Computed values

| formula | space group | functional | result |
|---|---|---|---|
| AgIrF6 | R-3 | r2SCAN | splitting between the top valence band and the next same-spin band 0.12 eV |
| CeErK2Se4 | P2/m, No. 10 | r²SCAN+rVV10 | splitting between the top valence band and the next same-spin band 1.49 eV; depth of the opposite-spin valence-band top below the VBM 1.50 eV |
| Ba2O6PuSr | P21/c, No. 14 | r2SCAN | splitting between the top valence band and the next same-spin band 0.00 eV |
| H2MnO8Se2 | P21/c, No. 14 | r²SCAN+U | splitting between the top valence band and the next same-spin band 0.00 eV |
| krausite (KFe(SO4)2·H2O) | - | r²SCAN+U | splitting between the top valence band and the next same-spin band 0.00 eV |
| Li2Pb3PuS6 | C2/m, No. 12 | r2SCAN | splitting between the top valence band and the next same-spin band 0.16 eV |
| K2CoS2 | Ibam | r²SCAN+rVV10 | splitting between the top valence band and the next same-spin band 0.05 eV |
| Mg2MnNb2O8 | C2/c, No. 15 | r²SCAN+U | splitting between the top valence band and the next same-spin band 0.22 eV |
| CH6MnN10 | P21/c | r²SCAN+rVV10 | splitting between the top valence band and the next same-spin band 0.00 eV |
| F6FeY | Fm-3m, No. 225 | r²SCAN+U | splitting between the top valence band and the next same-spin band 0.00 eV |
| Rb2Rh2S6U | C2/m, No. 12 | r2SCAN | splitting between the top valence band and the next same-spin band 0.01 eV |
| Ba2GdAmO6 | Fm-3m | r2SCAN | splitting between the top valence band and the next same-spin band 0.07 eV |